{"formula": "wz-ZnO alloyed with Se at an anion fraction of 4.17%", "case": "free of stress, Zn48O46Se2 per cell, coherent 180° polarization switching through the hexagonal layered form", "xc": "DFT-LDA", "remark": "not checked against measurements", "ΔE_sw (switching barrier) [meV per formula unit]": 158.6, "total energy change on polarization reversal with the dopant configuration frozen [meV per formula unit]": 0.0, "P_s along c (ΔP/2) [μC cm⁻²]": 86.1}